With DFT (r2SCAN), we obtain for Rb2PbO3 in Cmc21 (remark: without LO-TO splitting) a highest phonon wavenumber at q = 0 (without LO–TO splitting) of 595 cm^-1.
With DFT (r2SCAN), we obtain for SnSi2As4 in #111 a 1D u_rms(Sn) at 0 K of 0.038 Å, a 1D u_rms(Si) at 0 K of 0.051 Å and a 1D u_rms(As) at 0 K of 0.044 Å.
With r²SCAN with spin–orbit coupling, we obtain for holes in Li2PtO3 in C2/m (remark: The holes are so heavy that they may hop rather than move in bands, which the calculation assumes) a thermopower S with 1e+18 carriers/cm³ at 900 K of 861 uV/K, a thermopower S with 1e+19 carriers/cm³ at 900 K of 662 uV/K, a thermopower S with 1e+20 carriers/cm³ at 900 K of 464 uV/K and a thermopower S with 1e+21 carriers/cm³ at 900 K of 264 uV/K.
With DFT (r2SCAN), we obtain for anatase HfO2 in I41/amd (at 300 K) a κ-weighted median phonon group velocity for transport along the most conductive direction of 2.2 km/s and a median τ_ph (heat carriers, highest-κ direction) of 11 ps.